Simulation summary

We ran DFT-r2SCAN on La2YSn (space group P4/mmm) and found that its unscreened plasma energy of free electrons is 3.62 eV, its lowest plasmon is 10.69 eV, its plasmonic quality −ε1/ε2 at 633 nm is 0.32, its sunlight absorbed by an opaque piece is 39 %, its daylight through a 10 nm film is 28 % and its width of hyperbolic range is 0.00 eV. We ran DFT-r2SCAN on Ca4PdAg2 (space group R-3m) and found that its unscreened plasma energy of free electrons is 3.65 eV, its least unscreened plasma energy over polarisations is 3.46 eV, its lowest plasmon is 9.81 eV, its plasmonic quality −ε1/ε2 at 633 nm is 1.1, its sunlight absorbed by an opaque piece is 30 % and its daylight through a 10 nm film is 49 %. When Fe3Al2Si4 (space group Cmcm) is calculated with DFT-r2SCAN, the unscreened plasma energy of free electrons is 3.20 eV, the least unscreened plasma energy over polarisations is 1.05 eV, the lowest plasmon is 21.20 eV, the sunlight absorbed by an opaque piece is 55 %, the daylight through a 10 nm film is 29 % and the width of hyperbolic range is 0.71 eV. When Sr3Pd4In4 (space group Immm) is calculated with DFT-r2SCAN, the unscreened plasma energy of free electrons is 3.98 eV, the least unscreened plasma energy over polarisations is 3.45 eV, the lowest plasmon is 11.04 eV, the plasmonic quality −ε1/ε2 at 633 nm is 0.72, the sunlight absorbed by an opaque piece is 38 % and the daylight through a 10 nm film is 39 %. We ran DFT-r2SCAN on Ir2AuIn4 (space group R-3m) and found that its unscreened plasma energy of free electrons is 4.82 eV, its least unscreened plasma energy over polarisations is 4.31 eV, its lowest plasmon is 12.57 eV, its plasmonic quality −ε1/ε2 at 633 nm is 0.25, its sunlight absorbed by an opaque piece is 38 % and its daylight through a 10 nm film is 25 %. When La2Cu2Ga (space group Immm) is calculated with DFT-r2SCAN, the unscreened plasma energy of free electrons is 3.72 eV, the least unscreened plasma energy over polarisations is 3.32 eV, the lowest plasmon is 12.03 eV, the plasmonic quality −ε1/ε2 at 633 nm is 0.34, the sunlight absorbed by an opaque piece is 37 % and the daylight through a 10 nm film is 23 %. We ran DFT-r2SCAN on SrAuZn2In (space group Imm2) and found that its unscreened plasma energy of free electrons is 5.89 eV, its least unscreened plasma energy over polarisations is 5.43 eV, its lowest plasmon is 10.50 eV, its plasmonic quality −ε1/ε2 at 633 nm is 0.92, its sunlight absorbed by an opaque piece is 30 % and its daylight through a 10 nm film is 31 %. We ran DFT-r2SCAN on CaLaAg4 (space group F-43m) and found that its unscreened plasma energy of free electrons is 3.87 eV, its lowest plasmon is 9.12 eV, its plasmonic quality −ε1/ε2 at 633 nm is 0.87, its sunlight absorbed by an opaque piece is 34 %, its daylight through a 10 nm film is 43 % and its mean interband ε2 from 800 to 2500 nm is 45. We ran DFT-r2SCAN on Ta4NiGe (space group I422) and found that its unscreened plasma energy of free electrons is 2.13 eV, its least unscreened plasma energy over polarisations is 1.93 eV, its lowest plasmon is 20.56 eV, its sunlight absorbed by an opaque piece is 44 %, its daylight through a 10 nm film is 25 % and its width of hyperbolic range is 0.00 eV. We ran DFT-r2SCAN on Ti3Ni12Sn (space group P4/mmm) and found that its unscreened plasma energy of free electrons is 2.08 eV, its least unscreened plasma energy over polarisations is 1.57 eV, its lowest plasmon is 14.88 eV, its plasmonic quality −ε1/ε2 at 633 nm is 0.19, its sunlight absorbed by an opaque piece is 35 % and its daylight through a 10 nm film is 12 %. We ran DFT-r2SCAN on InP3 (space group R-3m) and found that its unscreened plasma energy of free electrons is 1.76 eV, its lowest plasmon is 16.49 eV, its sunlight absorbed by an opaque piece is 58 %, its daylight through a 10 nm film is 25 %, its width of hyperbolic range is 0.00 eV and its mean interband ε2 from 800 to 2500 nm is 2.2. We ran DFT-r2SCAN on La2Ir3ZnAl4 (space group P-4m2) and found that its unscreened plasma energy of free electrons is 4.11 eV, its least unscreened plasma energy over polarisations is 3.07 eV, its lowest plasmon is 14.58 eV, its plasmonic quality −ε1/ε2 at 633 nm is 0.14, its sunlight absorbed by an opaque piece is 39 % and its daylight through a 10 nm film is 25 %.